Q: What does r2SCAN with HSE06 band edges give for substitutional Br on the Se site (Br_Se) in orthorhombic Nb₂Pd₃Se₈ [Pbam] (site 4h at 0.07 0.38 0.5) (remark: further charges may be stable)?
A: The unpaired electrons (charge +1) is 0.00 and the unpaired electrons (charge 0) is 1.

Q: What does r²SCAN give for the (001) surface of ScPd2In4 [P4/mmm] (ending in half a plane of Pd over 2 In)?
A: The outer atoms move out from slab middle (Pd) is -0.68 Å.

Q: What does r²SCAN give for hexagonal V₅Ge₃ (10-10) [P6₃/mcm] (outermost layer Ge, subsurface V)?
A: The tensile surface stress averaged over directions is 2.9 N/m.

Q: What does r2SCAN+rVV10 give for orthorhombic Cs₂CdSn₃Se₈ [P2₁2₁2₁]?
A: The energy above hull is 0.0 meV/atom, the cohesive energy is 3.28 eV/atom, the density is 4.85 g/cm³ and the formation energy with spin-orbit coupling is -0.788 eV/atom.
As measured, Cs2CdSn3Se8 (P212121) has a density of 4.845 g/cm³ (orthorhombic, X-ray).